DFT results

compound  space group  case  expt.  functional  remark  result
Cu3Hg2Ga3Sn4Se16  P-4  -  -  r2SCAN meta-GGA  -  G-modulus 19 GPa; elastic modulus (E) 47 GPa
yttrium zirconate pyrochlore  -  -  -  HSE06 hybrid DFT  -  calculated minimum direct band gap 4.55 eV; mass per unit volume 5.47 g/cm^3; signed distance to the hull of all other phases (positive above) 54 meV atom⁻¹
rhombohedral LaAlO3  R-3c  temperature: 600  -  HSE06 hybrid DFT  -  BTE-predicted c-direction phonon thermal conductivity κph at 600 K in HSE06 5.65 W/(m·K)
IrTc6Si  P-6, no. 174  -  -  r2SCAN meta-GGA  -  E_f -0.20 eV atom⁻¹
ZnTl2SiTe4  I-42m, no. 121  -  -  r2SCAN meta-GGA  -  V/N 31.4 A^3/atom
BeZr2BN  R3m, no. 160  -  -  DFT (PBEsol)  -  phonon contribution to the resistivity at T = 300 K along the best-conducting axis 10.25 μΩ·cm; resistivity anisotropy ρ_max/ρ_min 1.24; phonon-limited electrical resistivity at 77 K from the Ziman formula 0.59 μΩ·cm; phonon-limited (1/ρ)(dρ/dT) at T = 300 K 0.495 % per K; Drude scattering time τ at 300 K 34.7 fs; unscreened plasma energy ħω_p calculated with the PBEsol functional 3.46 eV
(001) Si11As4 surface  C2/m, no. 12  -  -  r2SCAN meta-GGA  may be polar  surface energy γ 0.98 J/m^2
ZnSrSiS4  P31, no. 144  -  -  r2SCAN+rVV10  -  calculated bandgap 3.64 eV
Ge2Si  Cmcm  -  -  r2SCAN meta-GGA  -  V/N 23.4 A^3/atom
TaAg3Te4  P-43m, no. 215  -  -  r2SCAN+rVV10  -  E_f -0.21 eV atom⁻¹
B1 zinc oxide  -  -  ZnO (P63mc): saturation moment per atom 0.0045 μB (298 K, defect-induced magnetism, 480 nm thick film, maximum versus thickness; bulk is diamagnetic, SQUID magnetometry)  r2SCAN meta-GGA  -  magnetic moment per atom 0.00 Bohr magnetons per atom
Be6W6Hf2SiC12  C2/m, no. 12  -  -  HSE06 hybrid DFT  -  V/N 9.1 A^3/atom
(110) MoTa surface  P4/nmm, no. 129  -  -  r2SCAN meta-GGA  -  E_vac − EF 4.65 eV
Hf3Si2  P4/mbm, no. 127  -  -  r2SCAN meta-GGA  -  G-modulus 105 GPa; elastic modulus (E) 255 GPa
Mg10N  C2/m  (150) surface  -  r2SCAN meta-GGA  -  E_vac − EF 3.60 eV
ordered Hf0.25Zr1.75O3S  P21, no. 4  -  -  HSE06 hybrid DFT  -  calculated bandgap 2.09 eV
WSCl2  C2/m, no. 12  -  -  r2SCAN+U+rVV10  -  mass per unit volume 4.99 g/cm^3; signed distance to the hull of all other phases (positive above) 97 meV atom⁻¹
bismuth copper oxysulfide (BiCuOS)  P4/nmm, no. 129  -  -  r2SCAN+rVV10  -  E_f -0.81 eV atom⁻¹
ordered Ba0.5Sr1.5ScGaO5  P21, no. 4  -  -  r2SCAN meta-GGA  -  G-modulus 62 GPa; elastic modulus (E) 158 GPa
(111) Sn2Sr6N surface  Fm-3m, no. 225  -  -  r2SCAN meta-GGA  -  E_vac − EF 3.00 eV
SnHgMg  F-43m, no. 216  -  -  r2SCAN+rVV10  -  calculated bandgap 0.00 eV
calcite-type scandium borate  R-3c, no. 167  -  -  HSE06 hybrid DFT  -  calculated bandgap 6.29 eV
CeBa3Se7  Imm2, no. 44  -  -  r2SCAN+rVV10  -  bulk modulus 42 GPa
ScMoN2  P63/mmc  -  -  DFT (PBEsol)  -  bulk modulus 288 GPa